DFT results

We ran r2SCAN ΔSCF on r2SCAN+rVV10 geometries on a surface Co atom (bonded to H and 9 Co, and to As of the adsorbate; 0.1 Å above the adsorbate-free surface's top heavy atom) beside reacted AsH3 (split into As (on Co) and 3 × H (on Co)) on adsorbate-free Co(0001) (adsorbate coverage of 1.19 per nm²) (remark: its lab check passed, but had no case like this; other products may be lower; about the mean of a spin-split line) and found that its core-level Co 2p3/2 binding-energy shift (relative to the substrate's own line) is -0.06 eV, its initial-state part of the Co 2p3/2 shift (relative to the substrate's own line) is -0.05 eV and its final-state (screening) part of the Co 2p3/2 shift (relative to the substrate's own line) is -0.01 eV.
We ran r2SCAN ΔSCF on r2SCAN+rVV10 geometries on a surface Co atom (bonded to 7 Si, and to Al of the adsorbate; 0.6 Å below the adsorbate-free surface's top heavy atom) beside intact adsorbed AlMe2(OiPr) on (111)-oriented CoSi2 with a bare surface ending in the atomic planes Si, Co, Si (adsorbate coverage of 0.91 per nm²) (remark: its lab check passed, but had no case like this; at best metastable, as a reacted form is lower) and found that its core-level Co 2p3/2 binding-energy shift (relative to the substrate's own line) is -0.02 eV, its initial-state part of the Co 2p3/2 shift (relative to the substrate's own line) is 0.05 eV and its final-state (screening) part of the Co 2p3/2 shift (relative to the substrate's own line) is -0.07 eV.